Calculated properties

DFT-PBEsol predicts that RhTa5 (Cmmm) has a bulk elastic modulus of 226 GPa.

DFT-PBEsol predicts that a (100)-oriented film of CsHSe (about 10 Å thick, orientation given in the ordered crystal's axes, with sodium in place of the outermost cesium) has an ionization potential of 4.92 eV.